Computed values

compound & space group & system & functional & calculated smallest direct gap [eV] \\
\hline
GaBAs$_{2}$ & P$\bar{4}$m2, #115 & - & HSE06@PBE & 1.386 \\
RbO$_{4}$I & F$\bar{4}$3m, #216 & - & PBE0 & 4.610 \\
ZnSiN$_{2}$ & R3m, #160 & P = 6 GPa & HSE06@PBE & 2.359 \\
wurtzite SiGe & - & +0.8% equibiaxial strain in (10$\bar{1}$0) & PBE0 & 1.714 \\